Simulation summary

At the HSE06 on r²SCAN geometries level, a hydroxyl's O at interstitial H (charge -1; with two electrons trapped on metals) in amorphous ternary oxide containing indium and gallium in a mole ratio of 3 to 1 (remark: such values missed their lab check; a learned potential made the glass; most sites may ionize in a larger cell; some sites aren't minima in HSE06; some sites include a lasting rearrangement of the glass; most sites are probably less stable than at charge +1) shows a size of the quadrupole coupling C_Q of ¹⁷O (mean over the 9 sites where it's bonded to 3 In) of 4.28 MHz and a size of the quadrupole coupling C_Q of ¹⁷O (mean over the 4 sites where it's bonded to 1 In and 1 Ga) of 5.24 MHz. At the HSE06 on r²SCAN geometries level, a hydroxyl's O at interstitial H (charge -1; with two electrons trapped on metals) in amorphous mixed oxide of indium, gallium and zinc in the atomic proportions 10:1:1 (remark: such values missed their lab check; a learned potential made the glass; most sites may ionize in a larger cell; some sites aren't minima in HSE06; most sites include a lasting rearrangement of the glass; most sites are probably less stable than at charge +1) shows a size of the quadrupole coupling C_Q of ¹⁷O (mean over the 8 sites where it's bonded to 2 In and 1 Zn) of 5.46 MHz and a size of the quadrupole coupling C_Q of ¹⁷O (mean over the 10 sites where it's bonded to 3 In) of 5.36 MHz. According to HSE06 on r²SCAN geometries, the O atom (of those within 4 Å) whose 1s level changes most at an O vacancy (charge +2) in amorphous In-Ga-Zn oxide (In:Ga:Zn = 1:1:2) (remark: such values missed their lab check; a learned potential made the glass; some sites aren't minima in HSE06; most sites include a lasting rearrangement of the glass) has a size of the quadrupole coupling C_Q of ¹⁷O (mean over 35 sites) of 3.49 MHz, a size of the quadrupole coupling C_Q of ¹⁷O (lowest of 35 sites) of 1.66 MHz, a size of the quadrupole coupling C_Q of ¹⁷O (highest of 35 sites) of 6.71 MHz, a scatter (1σ) of the size of the quadrupole coupling C_Q of ¹⁷O (over 35 sites) of 1.36 MHz, a size of the quadrupole coupling C_Q of ¹⁷O (mean over the 3 sites where it's bonded to 1 Ga and 2 Zn) of 4.65 MHz and a size of the quadrupole coupling C_Q of ¹⁷O (mean over the 5 sites where it's bonded to 1 Ga and 3 Zn) of 2.64 MHz. According to DFT-r2SCAN, a hydroxyl's O at interstitial H (charge -1; with two electrons trapped on metals) in amorphous ternary oxide containing indium and zinc in a mole ratio of 2 to 1 (remark: such values missed their lab check; a learned potential made the glass; most sites may ionize in a larger cell; some sites aren't minima in HSE06; most sites include a lasting rearrangement of the glass; most sites are probably less stable than at charge +1) has a size of the quadrupole coupling C_Q of ¹⁷O (mean over the 6 sites where it's bonded to 3 In) of 4.98 MHz, a size of the quadrupole coupling C_Q of ¹⁷O (mean over the 3 sites where it's bonded to 1 In and 1 Zn) of 4.70 MHz and a size of the quadrupole coupling C_Q of ¹⁷O (mean over the 9 sites where it's bonded to 1 In and 2 Zn) of 5.76 MHz. According to DFT-r2SCAN, the O atom (of those within 4 Å) whose 1s level changes most at an O vacancy (charge 0) in amorphous ternary oxide containing indium and zinc in a mole ratio of 1 to 1 (remark: such values missed their lab check; a learned potential made the glass; some sites may ionize in a larger cell; some sites aren't minima in HSE06; some sites include a lasting rearrangement of the glass) has a size of the quadrupole coupling C_Q of ¹⁷O (mean over the 7 sites where it's bonded to 1 In and 3 Zn) of 2.08 MHz. At the DFT-r2SCAN level, the O atom (of those within 4 Å) whose 1s level changes most at an O vacancy (charge 0) in amorphous ternary oxide containing gallium and zinc in a mole ratio of 1 to 1 (remark: such values missed their lab check; a learned potential made the glass; some sites include a lasting rearrangement of the glass) shows a size of the quadrupole coupling C_Q of ¹⁷O (mean over 32 sites) of 4.23 MHz, a size of the quadrupole coupling C_Q of ¹⁷O (lowest of 32 sites) of 1.46 MHz, a size of the quadrupole coupling C_Q of ¹⁷O (highest of 32 sites) of 6.36 MHz, a scatter (1σ) of the size of the quadrupole coupling C_Q of ¹⁷O (over 32 sites) of 1.45 MHz, a size of the quadrupole coupling C_Q of ¹⁷O (mean over the 10 sites where it's bonded to 2 Ga and 1 Zn) of 5.08 MHz and a size of the quadrupole coupling C_Q of ¹⁷O (mean over the 6 sites where it's bonded to 2 Ga and 2 Zn) of 2.33 MHz. At the DFT-r2SCAN level, the O atom (of those within 4 Å) whose 1s level changes most at an O vacancy holding one H (charge -1; with two electrons trapped on metals) in amorphous mixed oxide of indium, gallium and zinc in the atomic proportions 3:1:2 (remark: such values missed their lab check; a learned potential made the glass; most sites may ionize in a larger cell; some sites aren't minima in HSE06; some sites include a lasting rearrangement of the glass; most sites are probably less stable than at charge +1) shows a size of the quadrupole coupling C_Q of ¹⁷O (mean over the 3 sites where it's bonded to 2 In and 1 Zn) of 4.87 MHz. According to HSE06 on r²SCAN geometries, a hydroxyl's O at interstitial H (charge +1) in amorphous In-Ga-Zn oxide (In:Ga:Zn = 3:1:1) (remark: such values missed their lab check; a learned potential made the glass; some sites aren't minima in HSE06; some sites include a lasting rearrangement of the glass) has a size of the quadrupole coupling C_Q of ¹⁷O (mean over 32 sites) of 5.39 MHz, a size of the quadrupole coupling C_Q of ¹⁷O (lowest of 32 sites) of 3.28 MHz, a size of the quadrupole coupling C_Q of ¹⁷O (highest of 32 sites) of 6.89 MHz, a scatter (1σ) of the size of the quadrupole coupling C_Q of ¹⁷O (over 32 sites) of 0.92 MHz, a size of the quadrupole coupling C_Q of ¹⁷O (mean over the 5 sites where it's bonded to 2 In and 1 Zn) of 5.70 MHz and a size of the quadrupole coupling C_Q of ¹⁷O (mean over the 13 sites where it's bonded to 3 In) of 5.25 MHz. At the LAK on r²SCAN geometries level, the O atom (of those within 4 Å) whose 1s level changes most at interstitial H (charge -1) in low-density a-InGaZnO4 model with ρ = 5.53 g·cm⁻³ (remark: such values missed their lab check; a learned potential made the glass; some sites include a lasting rearrangement of the glass; most sites probably have a lower form) shows a size of the quadrupole coupling C_Q of ¹⁷O (mean over 32 sites) of 3.44 MHz, a size of the quadrupole coupling C_Q of ¹⁷O (lowest of 32 sites) of 0.52 MHz, a size of the quadrupole coupling C_Q of ¹⁷O (highest of 32 sites) of 5.91 MHz and a scatter (1σ) of the size of the quadrupole coupling C_Q of ¹⁷O (over 32 sites) of 1.30 MHz. At the DFT-r2SCAN level, the O atom (of those within 4 Å) whose 1s level changes most at an O vacancy holding two H (charge 0) in amorphous ternary oxide containing indium and zinc in a mole ratio of 1 to 2 (remark: such values missed their lab check; a learned potential made the glass; some sites include a lasting rearrangement of the glass) shows a size of the quadrupole coupling C_Q of ¹⁷O (mean over 8 sites) of 3.62 MHz, a size of the quadrupole coupling C_Q of ¹⁷O (lowest of 8 sites) of 1.64 MHz, a size of the quadrupole coupling C_Q of ¹⁷O (highest of 8 sites) of 5.68 MHz, a scatter (1σ) of the size of the quadrupole coupling C_Q of ¹⁷O (over 8 sites) of 1.26 MHz, a size of the quadrupole coupling C_Q of ¹⁷O (mean over the 3 sites where it's bonded to 2 In and 1 Zn) of 4.28 MHz and a size of the quadrupole coupling C_Q of ¹⁷O (mean over the 3 sites where it's bonded to 2 In and 2 Zn) of 2.81 MHz. At the LAK on r²SCAN geometries level, the O atom (of those within 4 Å) whose 1s level changes most at interstitial H (charge -1) in amorphous mixed oxide of indium, gallium and zinc in the atomic proportions 2:1:1 (remark: such values missed their lab check; a learned potential made the glass; some sites aren't minima in HSE06; some sites include a lasting rearrangement of the glass; most sites probably have a lower form) shows a size of the quadrupole coupling C_Q of ¹⁷O (mean over the 4 sites where it's bonded to 1 In, 1 Ga and 1 Zn) of 4.21 MHz. According to HSE06 on r²SCAN geometries, a hydroxyl's O at interstitial H (charge +1) in amorphous In-Ga oxide (In:Ga = 1:2) (remark: such values missed their lab check; a learned potential made the glass; some sites aren't minima in HSE06; some sites include a lasting rearrangement of the glass) has a size of the quadrupole coupling C_Q of ¹⁷O (mean over 32 sites) of 5.78 MHz, a size of the quadrupole coupling C_Q of ¹⁷O (lowest of 32 sites) of 2.97 MHz, a size of the quadrupole coupling C_Q of ¹⁷O (highest of 32 sites) of 8.44 MHz, a scatter (1σ) of the size of the quadrupole coupling C_Q of ¹⁷O (over 32 sites) of 1.33 MHz, a size of the quadrupole coupling C_Q of ¹⁷O (mean over the 7 sites where it's bonded to 2 Ga) of 6.57 MHz and a size of the quadrupole coupling C_Q of ¹⁷O (mean over the 7 sites where it's bonded to 2 In and 1 Ga) of 4.33 MHz. According to HSE06 on r²SCAN geometries, the O atom (of those within 4 Å) whose 1s level changes most at interstitial H (charge -1) in amorphous mixed oxide of indium, gallium and zinc in the atomic proportions 1:3:6 (remark: such values missed their lab check; a learned potential made the glass; some sites include a lasting rearrangement of the glass; most sites probably have a lower form) has a size of the quadrupole coupling C_Q of ¹⁷O (mean over the 7 sites where it's bonded to 1 Ga and 3 Zn) of 2.94 MHz, a size of the quadrupole coupling C_Q of ¹⁷O (mean over the 3 sites where it's bonded to 1 In, 1 Ga and 1 Zn) of 4.74 MHz and a size of the quadrupole coupling C_Q of ¹⁷O (mean over the 3 sites where it's bonded to 4 Zn) of 1.92 MHz. At the LAK on r²SCAN geometries level, a hydroxyl's O at interstitial H (charge -1; with two electrons trapped on metals) in amorphous In-Ga-Zn oxide (In:Ga:Zn = 1:4:1) (remark: such values missed their lab check; a learned potential made the glass; some sites may ionize in a larger cell; some sites aren't minima in HSE06; most sites include a lasting rearrangement of the glass; most sites are probably less stable than at charge +1) shows a size of the quadrupole coupling C_Q of ¹⁷O (mean over the 4 sites where it's bonded to 1 In and 2 Ga) of 5.60 MHz and a size of the quadrupole coupling C_Q of ¹⁷O (mean over the 4 sites where it's bonded to 1 In, 1 Ga and 1 Zn) of 5.99 MHz.